{"compound": "La2MgPt4Si3", "space_group": "P-4m2", "method": "r2SCAN", "unscreened plasma energy of free electrons [eV]": 3.96, "least unscreened plasma energy over polarisations [eV]": 2.27, "lowest plasmon [eV]": 15.33, "plasmonic quality −ε1/ε2 at 633 nm": 0.13, "sunlight absorbed by an opaque piece [%]": 43, "daylight through a 10 nm film [%]": 39}
{"compound": "Hf₂InN", "space_group": "No. 166", "method": "r2SCAN", "unscreened plasma energy of free electrons [eV]": 4.30, "least unscreened plasma energy over polarisations [eV]": 4.11, "lowest plasmon [eV]": 15.10, "sunlight absorbed by an opaque piece [%]": 44, "daylight through a 10 nm film [%]": 20, "width of hyperbolic range [eV]": 0.00}
{"compound": "CuGe₂Ni₃Sr₂", "space_group": "No. 156", "method": "r2SCAN", "unscreened plasma energy of free electrons [eV]": 4.97, "least unscreened plasma energy over polarisations [eV]": 0.80, "lowest plasmon [eV]": 12.24, "plasmonic quality −ε1/ε2 at 633 nm": 0.28, "sunlight absorbed by an opaque piece [%]": 43, "daylight through a 10 nm film [%]": 43}
{"compound": "Fe₃RhTa₂", "space_group": "No. 194", "method": "r2SCAN", "unscreened plasma energy of free electrons [eV]": 2.41, "least unscreened plasma energy over polarisations [eV]": 1.95, "lowest plasmon [eV]": 9.42, "plasmonic quality −ε1/ε2 at 633 nm": 0.09, "sunlight absorbed by an opaque piece [%]": 36, "daylight through a 10 nm film [%]": 16}